DFT results

gaseous ReCl by PBE0-D3(BJ) (remark: a ground state's spin is unsure) → energy of the septet relative to the quintet -19.3 kJ/mol